formula	symmetry	case	functional	remark	result
Cl-terminated Si(001)-(2×1) under +1.5% biaxial strain	-	reaction SiH4(g) + Cl* → H* + SiH3Cl(g) (exchange with a surface group; the two bonds swap partners) at a surface Si atom, lateral cell area of 2.44 nm²	ωB97M-V//r2SCAN+rVV10 with a CCSD(T) cluster correction	not checked against measurements	activation barrier from the adsorbed state 1.67 eV; transition-state energy relative to the separated reactants 1.52 eV; reverse activation energy from the adsorbed products 1.68 eV; overall barrier height, largest energy difference between any state and a later, higher one, counting desorption 1.67 eV
gas-phase reaction TiCp(OiPr)3 → TiCpH(OiPr)2 + Me2CO	-	-	ωB97M-V//PBE0-D3(BJ)	not checked against measurements	ΔrH(298 K) 170.6 kJ/mol; Gibbs free energy of reaction at 298 K and 1 bar 115 kJ/mol; Gibbs free energy of reaction at 500 K and 1 bar 77 kJ/mol; Gibbs free energy of reaction at 700 K and 1 bar 38 kJ/mol
YAl3N4	Cm	Na on Al's site, an ordered alloy, on the 2a site with 4 N neighbours at a mean 1.95 Å	DFT (r2SCAN)	this charge state isn't settled	shortest Na–N bond length, q = +4 2.25 Å; Δr(Na) from the lattice site, q = +4 1.73 Å; shortest Na–N bond length, q = +1 2.18 Å; Δr(Na) from the lattice site, q = +1 0.65 Å
bare Rh(111)	-	Hf atom (in C6H18HfN3; bonded to 3 N, and to 3 Rh of the surface) of the adsorbed product of the step Hf(NMe2)4 → Hf(NMe2)3* + NMe2*, coverage 1.01 per nm²	PBEsol ΔSCF on r2SCAN+rVV10 geometries	not checked against measurements; the product may have lower forms; less sure for a transition metal in a compound	core-level Hf 4f7/2 binding-energy shift (relative to Hf bonded to 4 N in gaseous Hf(NMe2)4, after adding the adsorbate-free surface's work function) 0.13 eV
amorphous InGaZnO4	-	In atom (bonded to 5 O; to 6 O without the defect; 3.43 Å from the defect) at interstitial H (charge -1; as H on metal; nearest metals In at 1.7 Å, Ga at 1.9 Å, Ga at 2.9 Å, In at 3.4 Å and In at 3.5 Å)	HSE06 on r2SCAN geometries	such values missed their lab check, which had only other elements; a learned potential made the glass; usually not the lowest form at this charge	C_Q (e²qQ/h) of ¹¹⁵In 245 MHz
addition reaction MoO2F2 + H2 → MoH(O)(OH)F2 in the gas phase	-	-	PW6B95-D3(BJ)//ωB97X-D3(BJ)	not checked against measurements	reaction enthalpy ΔH_r (298 K) 52.7 kJ/mol
the gas-phase dissociative electron attachment e⁻ + Te(OH)2 → Te(OH)⁻ + OH	-	-	PBE0-D3(BJ)//ωB97X-D3(BJ)	not checked against measurements	thermochemical threshold E_th(0 K) 1.02 eV
bare CoSi2(111), ending in a Si-Co-Si trilayer	-	F atom (bonded to Ti, and to Si of the surface; one of 2 alike) of intact adsorbed TiF4, coverage 0.91 per nm²	PBEsol ΔSCF on r2SCAN+rVV10 geometries	its lab check passed, but had no case like this	BE(F 1s) relative to the Fermi edge with single-line experimental calibration 685.61 eV